First-principles data

HSE06@PBE predicts that the (010) surface of alpha-SnS (Pnma) (8.1 Å film) has a calculated band gap Eg of 1.63 eV. Experiment gives bulk SnS (orthorhombic, Pnma) a band gap of 1.11 eV (single crystal, 77 K, indirect, optical absorption). WC predicts that a neutral Ge-on-Si antisite in Ge2SiC (P-4m2) (32-atom cell, from the pure elements) (remark: doubtful: it includes the strain energy of another functional's geometry) has a ΔEf of 0.14 eV. PBE predicts that the (110) surface of L10 FePd (P4/mmm) (3.8 Å film) has a magnetization M of 1.75 μ_B/atom. HSEsol predicts that a sheet of 2H-WTe2 (P63/mmc) (1 layer) has an IP of 5.10 eV.